According to RPBE, a Si dangling bond backed by three C near the nitrided SiO2/4H-SiC interface on the polar faces (0.7 Å into the 4H-SiC from interface 1, the Si face, (0001), of 4H-SiC against nitrided SiO2, total charge 0, reaction: Si• + H2S → Si-SH + H) (remark: one path at one site in one model; the bonds that change differ from those named; the end was held apart, and is no minimum; not checked against measurements) has an energy of the final state with respect to the neutral dangling bond plus free H2S of 1.97 eV.